Within r2SCAN meta-GGA, the lithium iron cobalt silicide LiFe₃CoSi₅ (Cm) is found to have an energy of formation of -0.2 eV per atom.
Within r2SCAN+rVV10, the magnesium manganese chloride MgMnCl₄ (P2/m) is found to have an energy of formation of -1.9 eV per atom.
Within HSE06 hybrid DFT, NaAl3P2Se2 (P-4m2) is found to have a calculated band gap of 2.6 eV.
Sc₂FeIr₄SiB₂ (P4/mbm) was studied in r2SCAN meta-GGA, where its largest atomic moment equals 0.47 μB, its magnetisation equals 0.00 T, its size of the spin polarisation at Fermi level equals 0.0 % and its lead of parallel spins over the best other order equals -4 meV per magnetic atom.